* TiOF [R-3m], biaxially strained by -0.5% in the (0001) plane: AM05 DOS within ~0.2 eV of EF 0.738 states/eV per atom, spin polarisation in the vicinity of the Fermi level 92.93 %, largest atomic spin magnetic moment 0.915 μB
* SiSn [P3m1]: LDA DOS within ~0.2 eV of EF 0.168 states/eV per atom
* PtMo [P-6m2], in the unit cell of MoRu: r2SCAN DOS within ~0.2 eV of EF 0.687 states/eV per atom, average vF 6.174 10⁵ m/s
* InB2N2P [P3m1]: LDA DOS within ~0.2 eV of EF 0.131 states/eV per atom
* AgTi3 [Pm-3m]: r2SCAN DOS within ~0.2 eV of EF 1.667 states/eV per atom, average vF 1.633 10⁵ m/s, largest atomic spin magnetic moment 0.002 μB
* TaMoS2Te2 [P-6m2]: LDA DOS within ~0.2 eV of EF 0.561 states/eV per atom
* CaCo2Ge2 [I4/mmm]: r2SCAN DOS within ~0.2 eV of EF 0.363 states/eV per atom
* B19 IrW: r2SCAN DOS within ~0.2 eV of EF 0.580 states/eV per atom
* AlZnMn2 [P4/mmm]: PBEsol DOS within ~0.2 eV of EF 0.691 states/eV per atom, average vF 3.751 10⁵ m/s, spin polarisation in the vicinity of the Fermi level -46.37 %, largest atomic spin magnetic moment 2.448 μB
* NiPdGe2 [Pmn21], +2% uniaxial deformation along [001], cell otherwise fixed: PBE DOS within ~0.2 eV of EF 0.329 states/eV per atom
* Sn5Se2Te3 [R-3m], on the lattice of Ge5Se2Te3: r2SCAN DOS within ~0.2 eV of EF 0.100 states/eV per atom
* TiHfSi4 [Amm2], [010]–[100] shear strain: +2.4%: PBE DOS within ~0.2 eV of EF 0.243 states/eV per atom, strain energy 3.583 meV atom⁻¹, τ 3.096 GPa
* Co6WTa [P4/mmm], -3.6% biaxial (001) strain at constant perpendicular cell length: PBE DOS within ~0.2 eV of EF 0.835 states/eV per atom
* AuAg3Mg4 [Im-3m]: r2SCAN (remark: doubtful) DOS within ~0.2 eV of EF 0.283 states/eV per atom
* Ni2PdCo [R3m]: PBEsol DOS within ~0.2 eV of EF 1.280 states/eV per atom, average vF 2.821 10⁵ m/s, spin polarisation in the vicinity of the Fermi level -71.25 %, largest atomic spin magnetic moment 1.780 μB
* Nb2C [P-3m1]: LAK DOS within ~0.2 eV of EF 0.283 states/eV per atom, average vF 3.675 10⁵ m/s
* ZrTiSi4 [F222], +3.38% shear strain between [010] and [100]: vdW-DF2 DOS within ~0.2 eV of EF 0.398 states/eV per atom, strain energy 4.502 meV atom⁻¹, τ 2.549 GPa
* Fe3TeO6 [R3]: r2SCAN DOS within ~0.2 eV of EF 0.454 states/eV per atom, spin polarisation in the vicinity of the Fermi level -15.78 %, largest atomic spin magnetic moment 3.679 μB
* RuSnSr2O6 [I4/m]: PBE DOS within ~0.2 eV of EF 0.495 states/eV per atom, spin polarisation in the vicinity of the Fermi level -99.94 %, largest atomic spin magnetic moment 1.066 μB
* tetragonal CsO2, biaxially strained by -3.6% in the (001) plane: rVV10 DOS within ~0.2 eV of EF 2.103 states/eV per atom, average vF 1.022 10⁵ m/s, strain energy 15.16 meV atom⁻¹, mean in-plane stress σ∥ (positive = tensile) -3.172 GPa
* VBiO4 [Cmmm]: LDA (remark: doubtful) DOS within ~0.2 eV of EF 0.108 states/eV per atom
* ZrHfN2 [P-6m2]: r2SCAN DOS within ~0.2 eV of EF 0.236 states/eV per atom
* CuTi [R-3m]: PBE DOS within ~0.2 eV of EF 1.236 states/eV per atom, average vF 3.215 10⁵ m/s
* FePt2Ni3 [P4/mmm], +1% biaxial strain in the (001) plane: PBEsol DOS within ~0.2 eV of EF 1.324 states/eV per atom, spin polarisation in the vicinity of the Fermi level -54.97 %, largest atomic spin magnetic moment 2.759 μB, strain energy 1.906 meV atom⁻¹, mean in-plane stress σ∥ (positive = tensile) 2.339 GPa